Calculated properties

initially bare monoclinic HfO2(-111), after replacing 1.5 O per nm² by S, reaction O(surface) + H2S(g) → S(surface) + H2O(g), 1.31 nm² cell
functional: RPBE//r2SCAN+rVV10
remark: not checked against measurements
avg. reaction energy, zero to current coverage: -0.20 eV
ΔEr averaged over the coverage interval starting at 0.8 nm⁻² and ending at this coverage: -0.14 eV

bromine-modified α-Al₂O₃(0001) (5.1 O/nm² of the bare surface replaced, each by 2 Br), reaction O(surface) + Br2(g) → 2 Br(surface) + 1/2 O2(g), in-plane supercell area: 1.37 nm2
functional: RPBE//r2SCAN+rVV10
remark: not checked against measurements; a rebuilt layer, which a real surface needn't reach
avg. reaction energy, zero to current coverage: 0.88 eV

β-Si₃N₄(0001) slab functionalized with F (6.0 nm⁻²) and NH (6.0 nm⁻²), with HF subsequently adsorbed at 0.7 nm⁻², reaction HF(g) → HF(surface, split or whole), in-plane supercell area: 1.50 nm2
functional: RPA@PBEsol//r2SCAN+rVV10
remark: not checked against measurements
avg. reaction energy, zero to current coverage: -0.24 eV

initially bare Ru(10-10), after adsorbing 2.2 O per nm², reaction 1/2 O2(g) → O(surface), 0.92 nm² cell
functional: rev-vdW-DF2//r2SCAN+rVV10
remark: r2SCAN+rVV10 missed its lab check; r2SCAN+rVV10's magnetism here may be an artefact
avg. reaction energy, zero to current coverage: -2.89 eV
ΔEr averaged over the coverage interval starting at 1.1 nm⁻² and ending at this coverage: -2.93 eV

fluorinated rutile SnO₂(110) surface with 4.7 terminal and 4.7 bridging F atoms per nm², in which 4.7 O atoms per nm² are then each replaced by 2 F, reaction O(surface) + 2 HF(g) → 2 F(surface) + H2O(g), in-plane supercell area: 1.29 nm2
functional: rev-vdW-DF2//r2SCAN+rVV10
remark: not checked against measurements; a rebuilt layer, which a real surface needn't reach; sensitive to the slab's thickness
avg. reaction energy, zero to current coverage: -0.21 eV
ΔEr averaged over the coverage interval starting at 3.1 nm⁻² and ending at this coverage: -0.08 eV

initially clean wurtzite ZnO(101̄0) surface after adsorption of 8.9 HCl molecules per nm², reaction HCl(g) → HCl(surface, split or whole), in-plane supercell area: 1.34 nm2
functional: r2SCAN+rVV10
remark: not checked against measurements; a rebuilt layer, which a real surface needn't reach
avg. reaction energy, zero to current coverage: -1.75 eV
ΔEr averaged over the coverage interval starting at 6.0 nm⁻² and ending at this coverage: -1.17 eV

rearranged form of α-cristobalite SiO2(101) with NH2, after replacing 2.5 NH2 per nm² by Cl, reaction NH2(surface) + HCl(g) → Cl(surface) + NH3(g), in-plane supercell area: 1.63 nm2
functional: RPBE//r2SCAN+rVV10
remark: not checked against measurements; the surface is metastable, as it has a lower form
avg. reaction energy, zero to current coverage: -0.36 eV
ΔEr averaged over the coverage interval starting at 1.2 nm⁻² and ending at this coverage: -0.32 eV

rearranged form of bare β-Ga2O3(010), after adsorbing 10.2 HF per nm², reaction HF(g) → HF(surface, split or whole), 1.37 nm² cell
functional: r2SCAN+rVV10
remark: not checked against measurements; a rebuilt layer, which a real surface needn't reach
avg. reaction energy, zero to current coverage: -1.77 eV
ΔEr averaged over the coverage interval starting at 7.3 nm⁻² and ending at this coverage: -1.44 eV

N adsorbed on clean Al(111), coverage 10.9 nm⁻², reaction 1/2 N2(g) → N(surface), in-plane supercell area: 0.83 nm2
functional: r2SCAN+rVV10
remark: this method missed its lab check; a rebuilt layer, which a real surface needn't reach
avg. reaction energy, zero to current coverage: -2.04 eV
ΔEr averaged over the coverage interval starting at 7.3 nm⁻² and ending at this coverage: -2.55 eV

AlN (101̄0) surface, bare before adsorption, with 13.0 × 10¹⁴ Cl atoms/cm² adsorbed, reaction HCl(g) → Cl(surface) + 1/2 H2(g), in-plane supercell area: 0.93 nm2
functional: r2SCAN+rVV10
remark: not checked against measurements; a rebuilt layer, which a real surface needn't reach
avg. reaction energy, zero to current coverage: -0.34 eV

Si(110), H-capped at every top Si atom, with F in place of 0.8 H per nm², reaction H(surface) + HF(g) → F(surface) + H2(g), in-plane supercell area: 1.25 nm2
functional: RPBE//r2SCAN+rVV10
remark: r2SCAN+rVV10 missed its lab check on metals
avg. reaction energy, zero to current coverage: -0.84 eV

anatase-phase TiO₂(101) slab, bare at the start, after O → 2 F replacement at 0.9 O sites per nm², reaction O(surface) + 2 HF(g) → 2 F(surface) + H2O(g), in-plane supercell area: 1.16 nm2
functional: rev-vdW-DF2//r2SCAN+rVV10
remark: not checked against measurements
avg. reaction energy, zero to current coverage: -1.30 eV